DFT results

Within r²SCAN, AsCrP (C2/m) is found to have a Poisson coefficient of 0.11, a modulus of hydrostatic compression of 86.7 GPa and an A^U of 0.63.

Within r²SCAN, FeMnTi$_{2}$ (P4/mmm) is found to have a Poisson coefficient of 0.12, a modulus of hydrostatic compression of 52.6 GPa and an A^U of 0.59.

Within r²SCAN, Ti4Mn3Fe (P4/mmm) is found to have a Poisson coefficient of 0.24, a modulus of hydrostatic compression of 99.1 GPa and an A^U of 0.17.